First-principles data

When one impact of a neutral 50 eV Ar atom on bare W(110) (incident along the normal, on a line that passes 1.57 Å from W at the top and 1.69 Å from W at the top, slab at 0 K, depths below the host's highest atom, negative above it) is calculated with r2SCAN molecular dynamics (remark: one trajectory, not a mean), the kinetic energy of the substrate at t = 28.2 fs is 3.64 eV, the kinetic energy of the substrate at t = 34.9 fs is 9.85 eV, the kinetic energy of the substrate at t = 39.4 fs is 15.24 eV, the kinetic energy of the substrate at t = 49.1 fs is 27.36 eV, the kinetic energy of the substrate at t = 67.7 fs is 19.04 eV and the kinetic energy of the substrate at t = 92.3 fs is 16.11 eV. When [TeF3(OH)](aq) (seesaw, singlet) is calculated with B3LYP-D4/C-PCM with no outer waters, the largest harmonic wavenumber is 3690 1/cm. We ran r2SCAN+rVV10 on initially bare InP(110), after adsorbing 24.5 O per nm² (1.47 nm² cell) (remark: a rebuilt layer, which a real surface needn't reach) and found that its mean q_Bader(P) before modification, lifted surface P bonded to 4 added O atoms is -0.82 e and its ⟨q_Bader⟩ after modification, lifted surface P bonded to 4 added O is 3.86 e. We ran optB88-vdW//rev-vdW-DF2 on the reaction AlH(Cp)* → Al(Cp)* + H* on Al/Cu-terminated θ-CuAl2(101) (remark: the same calculation in rev-vdW-DF2 missed its lab check; no saddle, as the path falls straight to the products) and found that its ΔE_max of the proposed path vs. adsorbed reactant is 0.20 eV. We ran r2SCAN ΔSCF on r2SCAN+rVV10 geometries on an N atom (in NH2; bonded to 2 H, and to 3 Ti of the surface) of the adsorbed product of the step NH3 → NH2* + H* (NH3 dissociates at a bond to H) on bare Ti(0001) surface (coverage 0.84 per nm²) (remark: not checked against measurements; the product may have lower forms) and found that its work-function-corrected N 1s binding energy shift vs. N with 3 bonded H neighbours in NH3 vapour (Φ of the adsorbate-free surface added) is -2.47 eV, its nitrogen 1s chemical shift (initial-state part, relative to nitrogen bonded to 3 H in NH3 vapour, after adding the work function of the surface without adsorbates) is 1.97 eV and its final-state (FS) term of the N 1s CLS (ref. N bound to 3 H in NH3 gas, adsorbate-free surface WF added) is -4.44 eV. We ran DD-PBE0 on r2SCAN+rVV10 geometries on perovskite CaTiO3 with 1 Na for Ca and 1 F for O in 8 formula units (lowest arrangement found, stress-free, space group Pm) (remark: not checked against measurements) and found that its calculated band-gap energy is 3.98 eV. We ran r2SCAN+rVV10 on the reaction C5H5* + H* → CpH (ligand's removal by adsorbed hydrogen; following CpH → C5H5* + H*) on bare Al(111) (1.10 nm² cell) (remark: not checked against measurements) and found that its net reaction energy to the desorbed, separated products is 0.40 eV, its energy of reaction to the adsorbed products (desorption not included) is -0.31 eV and its desorption energy of the volatile product is 0.71 eV. When interstitial Au in ferroelectric LiTaO3 in R3c is calculated with r2SCAN with HSE06 band edges (remark: a lower state may be missing; spin-orbit coupling matters here, and is left out; less sure for a partly filled d or f shell; an unsure finite-size correction; a charge may not be stable; the host's gap is unsure; the guest may have taken a host atom's site), the (+4/+3) charge transition level above the VBM is 2.02 eV and the (+4/+3) charge transition level below the CBM is 3.41 eV.